Calculated properties

[HSE06 hybrid DFT] MgCu2In(10-10) surface in P63/mmc, 11.3 Å thick (remark: doubtful): electronic density of states near the Fermi level (within about 0.2 eV) = 0.319 states/eV per atom
[HISS] IrCu, (100) surface slab, ~11 Å slab cut parallel to {111} of the cubic parent structure, with Al occupying the outermost Cu sites: electronic density of states near the Fermi level (within about 0.2 eV) = 0.476 states/eV per atom
[r2SCAN+rVV10] Pd3Ni3Ge2Si(10-10) surface in P-62m, 5.4 Å thick: electronic density of states near the Fermi level (within about 0.2 eV) = 0.478 states/eV per atom
[r2SCAN meta-GGA] Y3MnAl3Si2 in P-62m (remark: not the ground state): electronic density of states near the Fermi level (within about 0.2 eV) = 0.430 states/eV per atom, degree of spin polarisation around EF = -20.77 %, max. atomic spin moment ms = 2.881 μ_B